First-principles data

With LDA on r²SCAN geometries, we obtain for the γ-line for a rigid shift of 1/3[2-1-10] on the (01-10) plane of Ti2AlN in #194 (interlayer distance across the slip plane: 0.86 Å) (remark: not checked against measurements) an unstable stacking fault energy γ_usf with relaxation only normal to the slip plane of 3205 mJ/m².
With HSE06 on r²SCAN geometries, we obtain for the γ-line for a rigid shift of 1/2[1-10] on the (111) plane of gallium phosphide in #216 (shuffle plane, p-type with a carrier density of 10×10²⁰ cm⁻³) (remark: not checked against measurements) an unstable stacking fault energy γ_usf with relaxation only normal to the slip plane of 1515 mJ/m².
Calculations on slip by 1/3[1-100] on (0001) in Ti in P63/mmc (under 3% tensile strain along the plane's normal, counting the work against that constant stress) with DFT-r2SCAN (remark: not checked against measurements; a lower, probably false magnetic state was set aside; this method probably overstates the magnetism; the true top may lie between two points) yield an unstable stacking fault energy γ_usf with relaxation only normal to the slip plane of 441 mJ/m², a fractional slip displacement at the energy maximum, relaxed only along the plane normal of 0.65 and a γ-surface energy at the full slip vector, atoms relaxed only perpendicular to the slip plane of 295 mJ/m².
With HSE06 on r²SCAN geometries, we obtain for the γ-line for a rigid shift of 1/2[1-10] on the (111) plane of germanium in #227 (on the shuffle plane, slip plane compressed equibiaxially by 2%) (remark: not checked against measurements; the cell has little or no gap) an unstable stacking fault energy γ_usf with in-plane relaxation also allowed of 1457 mJ/m².